## Co2Pt2SiGe (Pm)
DFT-PBE results
average nearest-neighbor distance at the 13-coordinate Pt site: 2.774 angstrom